DFT results

compound & symmetry & case & functional & result \\
\hline
Hf$_4$Se & - & (100)-oriented film, t ≈ 8 Å, outermost Hf atoms replaced with Sn & PBEsol & mean NN distance 2.863 Å; separation of the outermost nuclei along the surface normal 6.451 Å; substituent–host nearest-neighbor distance in the film 2.972 Å \\
Co$_2$N (dicobalt nitride) & P$\bar{3}$1m & (11$\bar{2}$0) surface, film thickness 9.3 Å & PBEsol & mean NN distance 1.833 Å; film thickness (nucleus to nucleus) 8.018 Å; shortest interatomic distance 1.776 Å \\
HgSr$_2$Ge(110) & Fm$\bar{3}$m & film thickness 5.5 Å & r2SCAN & mean NN distance 3.216 Å; film thickness (nucleus to nucleus) 2.865 Å; shortest interatomic distance 3.154 Å \\
NbWSSe3 & Pmn21 & sheet, 4 layers & r²SCAN+D3(BJ) & mean NN distance 2.475 Å; separation of the outermost nuclei along the surface normal 22.49 Å; mean interlayer spacing ⟨d⟩ 6.372 Å \\
Au$_3$BaSi(100) & I4mm & film thickness 7.0 Å & r2SCAN & mean NN distance 2.616 Å; film thickness (nucleus to nucleus) 4.884 Å; shortest interatomic distance 2.384 Å \\
Pt2ZnGe2 & P-3m1 & (11-20) surface, 8.6 Å film & r2SCAN & mean NN distance 2.531 Å; film thickness (nucleus to nucleus) 6.703 Å; shortest interatomic distance 2.480 Å \\
Ag$_2$SbF$_8$(001) & C2/m & film thickness 8.8 Å & r2SCAN & mean NN distance 1.970 Å; film thickness (nucleus to nucleus) 7.109 Å; shortest interatomic distance 1.892 Å \\
In$_2$Ti$_3$(10$\bar{1}$1) & R$\bar{3}$m & film thickness 7.8 Å & PBEsol & mean NN distance 2.798 Å; film thickness (nucleus to nucleus) 6.870 Å; shortest interatomic distance 2.767 Å \\